Q: What does r2SCAN meta-GGA give for scandium rhodium silicide (ScRh2Si3) [I4/mmm, #139]?
A: The intensity reflection coefficient at 450 nm is 44 %, the intensity reflection coefficient at 550 nm is 41 %, the intensity reflection coefficient at 633 nm is 51 % and the intensity reflection coefficient at 650 nm is 52 %.

Task: estimate the r2SCAN meta-GGA result for ScPdAu intermetallic [Cmcm, #63].
Answer: intensity reflection coefficient at 450 nm 45 %, intensity reflection coefficient at 550 nm 39 %, intensity reflection coefficient at 633 nm 47 % and intensity reflection coefficient at 650 nm 50 %

Q: What does r2SCAN meta-GGA give for SrPd4In2Ga intermetallic [R-3m, #166]?
A: The intensity reflection coefficient at 450 nm is 39 %, the intensity reflection coefficient at 550 nm is 57 %, the intensity reflection coefficient at 633 nm is 69 % and the intensity reflection coefficient at 650 nm is 70 %.

Q: What does r2SCAN meta-GGA give for calcium tin antimonide (Ca4SnSb) [P4/mmm, #123]?
A: The intensity reflection coefficient at 450 nm is 35 %, the intensity reflection coefficient at 550 nm is 34 %, the intensity reflection coefficient at 633 nm is 30 % and the intensity reflection coefficient at 650 nm is 29 %.

Q: What does r2SCAN meta-GGA give for Mg2Rh intermetallic [P-62m, #189]?
A: The intensity reflection coefficient at 450 nm is 55 %, the intensity reflection coefficient at 550 nm is 56 %, the intensity reflection coefficient at 633 nm is 58 % and the intensity reflection coefficient at 650 nm is 58 %.

Task: estimate the r2SCAN meta-GGA result for titanium tin carbide (Ti4SnC3) [P63/mmc, #194].
Answer: intensity reflection coefficient at 450 nm 45 %, intensity reflection coefficient at 550 nm 53 %, intensity reflection coefficient at 633 nm 54 % and intensity reflection coefficient at 650 nm 54 %

Task: estimate the r2SCAN meta-GGA result for BaAu4Sn6 intermetallic [P-6m2, #187].
Answer: intensity reflection coefficient at 450 nm 69 %, intensity reflection coefficient at 550 nm 71 %, intensity reflection coefficient at 633 nm 70 % and intensity reflection coefficient at 650 nm 70 %

Task: estimate the r2SCAN meta-GGA result for yttrium nickel aluminum germanide (Y2NiAl4Ge2) [I4/mmm, #139].
Answer: intensity reflection coefficient at 450 nm 50 %, intensity reflection coefficient at 550 nm 46 %, intensity reflection coefficient at 633 nm 48 % and intensity reflection coefficient at 650 nm 48 %

Q: What does r2SCAN meta-GGA give for Sc3GeN [P4/mbm, #127]?
A: The intensity reflection coefficient at 450 nm is 37 %, the intensity reflection coefficient at 550 nm is 35 %, the intensity reflection coefficient at 633 nm is 36 % and the intensity reflection coefficient at 650 nm is 38 %.

Q: What does r2SCAN meta-GGA give for titanium rhodium zinc silicide (TiRh4Zn2Si) [P4/mmm, #123]?
A: The intensity reflection coefficient at 450 nm is 54 %, the intensity reflection coefficient at 550 nm is 53 %, the intensity reflection coefficient at 633 nm is 49 % and the intensity reflection coefficient at 650 nm is 49 %.

Task: estimate the r2SCAN meta-GGA result for Ga2Al [Cmmm].
Answer: intensity reflection coefficient at 450 nm 94 %, intensity reflection coefficient at 550 nm 94 %, intensity reflection coefficient at 633 nm 94 % and intensity reflection coefficient at 650 nm 94 %

Q: What does r2SCAN meta-GGA give for Y3GeOS [P21/m, #11]?
A: The intensity reflection coefficient at 450 nm is 33 %, the intensity reflection coefficient at 550 nm is 34 %, the intensity reflection coefficient at 633 nm is 35 % and the intensity reflection coefficient at 650 nm is 34 %.

Q: What does r2SCAN meta-GGA give for niobium nickel aluminum nitride (Nb3NiAl2N) [Fd-3m, #227]?
A: The intensity reflection coefficient at 450 nm is 49 %, the intensity reflection coefficient at 550 nm is 50 %, the intensity reflection coefficient at 633 nm is 54 % and the intensity reflection coefficient at 650 nm is 54 %.

Q: What does r2SCAN meta-GGA give for Mg4Ni3Sn8 [P-4m2]?
A: The intensity reflection coefficient at 450 nm is 65 %, the intensity reflection coefficient at 550 nm is 68 %, the intensity reflection coefficient at 633 nm is 69 % and the intensity reflection coefficient at 650 nm is 69 %.

Task: estimate the r2SCAN meta-GGA result for MgCu2Al5 intermetallic [Immm, #71].
Answer: intensity reflection coefficient at 450 nm 80 %, intensity reflection coefficient at 550 nm 75 %, intensity reflection coefficient at 633 nm 74 % and intensity reflection coefficient at 650 nm 75 %

Task: estimate the r2SCAN meta-GGA result for dysprosium copper silicide (DyCuSi) [P63/mmc, #194].
Answer: intensity reflection coefficient at 450 nm 30 %, intensity reflection coefficient at 550 nm 49 %, intensity reflection coefficient at 633 nm 62 % and intensity reflection coefficient at 650 nm 62 %

Task: estimate the r2SCAN meta-GGA result for hafnium silver carbide (Hf3AgC) [Cmcm, #63].
Answer: intensity reflection coefficient at 450 nm 36 %, intensity reflection coefficient at 550 nm 51 %, intensity reflection coefficient at 633 nm 55 % and intensity reflection coefficient at 650 nm 55 %

Q: What does r2SCAN meta-GGA give for yttrium zinc aluminum silicide (Y3ZnAl3Si2) [P-62m, #189]?
A: The intensity reflection coefficient at 450 nm is 57 %, the intensity reflection coefficient at 550 nm is 55 %, the intensity reflection coefficient at 633 nm is 57 % and the intensity reflection coefficient at 650 nm is 57 %.

Q: What does r2SCAN meta-GGA give for fluorite-type AuGa2?
A: The intensity reflection coefficient at 450 nm is 75 %, the intensity reflection coefficient at 550 nm is 61 %, the intensity reflection coefficient at 633 nm is 56 % and the intensity reflection coefficient at 650 nm is 58 %.

Q: What does r2SCAN meta-GGA give for RuRhInSn intermetallic [Pmmm, #47]?
A: The intensity reflection coefficient at 450 nm is 43 %, the intensity reflection coefficient at 550 nm is 49 %, the intensity reflection coefficient at 633 nm is 50 % and the intensity reflection coefficient at 650 nm is 50 %.

Q: What does r2SCAN meta-GGA give for Zr6ZnIn5 intermetallic [Cmmm, #65]?
A: The intensity reflection coefficient at 450 nm is 45 %, the intensity reflection coefficient at 550 nm is 44 %, the intensity reflection coefficient at 633 nm is 47 % and the intensity reflection coefficient at 650 nm is 48 %.

Q: What does r2SCAN+rVV10 give for HfCuBi [I4/mmm]?
A: The intensity reflection coefficient at 450 nm is 55 %, the intensity reflection coefficient at 550 nm is 53 %, the intensity reflection coefficient at 633 nm is 59 % and the intensity reflection coefficient at 650 nm is 59 %.

Q: What does r2SCAN meta-GGA give for HfTa4Mo [C2/m]?
A: The intensity reflection coefficient at 450 nm is 47 %, the intensity reflection coefficient at 550 nm is 51 %, the intensity reflection coefficient at 633 nm is 57 % and the intensity reflection coefficient at 650 nm is 59 %.

Q: What does r2SCAN meta-GGA give for Nb4Ir5Al intermetallic [P4/mmm, #123]?
A: The intensity reflection coefficient at 450 nm is 57 %, the intensity reflection coefficient at 550 nm is 56 %, the intensity reflection coefficient at 633 nm is 51 % and the intensity reflection coefficient at 650 nm is 50 %.

Q: What does r2SCAN meta-GGA give for Mg3Hf2Ni2 intermetallic [Cmmm, #65]?
A: The intensity reflection coefficient at 450 nm is 56 %, the intensity reflection coefficient at 550 nm is 60 %, the intensity reflection coefficient at 633 nm is 63 % and the intensity reflection coefficient at 650 nm is 62 %.

Q: What does r2SCAN meta-GGA give for Y2Th intermetallic [R-3m, #166]?
A: The intensity reflection coefficient at 450 nm is 70 %, the intensity reflection coefficient at 550 nm is 67 %, the intensity reflection coefficient at 633 nm is 62 % and the intensity reflection coefficient at 650 nm is 61 %.

Q: What does r2SCAN meta-GGA give for cerium magnesium silicide (CeMg2Si2) [P4/mmm, #123]?
A: The intensity reflection coefficient at 450 nm is 51 %, the intensity reflection coefficient at 550 nm is 51 %, the intensity reflection coefficient at 633 nm is 48 % and the intensity reflection coefficient at 650 nm is 49 %.

Task: estimate the r2SCAN meta-GGA result for hafnium sulfide (Hf2S3) [R-3, #148].
Answer: intensity reflection coefficient at 450 nm 16 %, intensity reflection coefficient at 550 nm 22 %, intensity reflection coefficient at 633 nm 45 % and intensity reflection coefficient at 650 nm 46 %

Q: What does r2SCAN meta-GGA give for platinum bismuth telluride (Pt2BiTe) [P-6m2, #187]?
A: The intensity reflection coefficient at 450 nm is 57 %, the intensity reflection coefficient at 550 nm is 64 %, the intensity reflection coefficient at 633 nm is 67 % and the intensity reflection coefficient at 650 nm is 68 %.

Task: estimate the r2SCAN meta-GGA result for Cu7Sn intermetallic [Fm-3m, #225].
Answer: intensity reflection coefficient at 450 nm 59 %, intensity reflection coefficient at 550 nm 64 %, intensity reflection coefficient at 633 nm 75 % and intensity reflection coefficient at 650 nm 77 %

Task: estimate the r2SCAN+rVV10 result for NbNi2TeSe2 [P21/m, #11].
Answer: intensity reflection coefficient at 450 nm 44 %, intensity reflection coefficient at 550 nm 42 %, intensity reflection coefficient at 633 nm 41 % and intensity reflection coefficient at 650 nm 40 %

Q: What does r2SCAN meta-GGA give for Hf2ZrIr2CuAl3 [Amm2, #38]?
A: The intensity reflection coefficient at 450 nm is 53 %, the intensity reflection coefficient at 550 nm is 54 %, the intensity reflection coefficient at 633 nm is 57 % and the intensity reflection coefficient at 650 nm is 59 %.